{"formula": "ZrTiC", "sg": "Imma", "case": "spin-orbit: if heavy", "xc": "phonons alone in r²SCAN, at 300 K", "phonon-limited electrical resistivity at 300 K [micro-ohm cm]": 46.76, "r2SCAN electron mean free path at 300 K, including any spin-orbit correction [nm]": 8.3}
{"formula": "CdSb2F8", "sg": "C2/m", "xc": "optB86b-vdW", "net spin moment [μB/atom]": 0.0}
{"formula": "2H delafossite CuFeO2", "xc": "r²SCAN", "calculated density [g/cc]": 5.55, "formation energy ΔE_cp relative to the most competing phases [meV per atom]": 32, "atomization energy per atom [eV atom⁻¹]": 4.78, "experiment": "CuFeO2 (delafossite, R-3m): density 5.503 g/cm³ (calculated from lattice constants, X-ray cell)"}
{"formula": "Hg3GeI2", "sg": "Cmce", "xc": "r²SCAN+rVV10", "static relative permittivity": 12}
{"formula": "LiBe4P3", "sg": "Cmcm", "case": "temperature: 300", "xc": "r²SCAN", "highest principal lattice thermal conductivity (LTC) at 300 K from an r2SCAN phonon BTE calculation [W m-1 K-1]": 17.35, "isotropic average of the lattice thermal conductivity tensor at 300 K without isotopic disorder (phonon Boltzmann equation, r2SCAN meta-GGA) [W m-1 K-1]": 12.29, "four-phonon contribution to the total scattering rate of heat-carrying phonons at 300 K (BTE, r2SCAN) [%]": 8.7, "phonon mean free path at 50% cumulative lattice thermal conductivity at 300 K (BTE, r2SCAN) [nm]": 27.2, "r2SCAN-BTE κ_l ∥ a at 300 K [W m-1 K-1]": 17.35, "r2SCAN lattice thermal conductivity κ_L in the b direction at 300 K from the phonon Boltzmann equation [W m-1 K-1]": 9.10}
{"formula": "Ba(SCN)Cl", "sg": "P2_1/m", "xc": "r²SCANh", "theoretical band-gap energy [eV]": 5.2}
{"formula": "Li2Zn3F8", "sg": "C2/m", "xc": "r²SCAN", "highest principal lattice thermal conductivity (LTC) at 300 K from an r2SCAN phonon BTE calculation [W m-1 K-1]": 5.65}
{"formula": "PrZnSbO", "sg": "P4/nmm", "xc": "r²SCAN", "B_0 [GPa]": 68}